Simulation summary

Within r2SCAN+rVV10, R-3m PtTe(0001) on Fm-3m NaCl(100) (remark: this method failed a lab check: work of separation) is found to have an ideal work of separation (W_sep) of 0.23 J m-2.
the CaS (100) (Fm-3m)/Pb2O3 (10-1) (P21/c) heterojunction was studied in r2SCAN+rVV10 with HSE06 band edges, where its VBO (CaS − Pb2O3) equals 0.59 eV and its CBO (CaS − Pb2O3) equals 2.00 eV.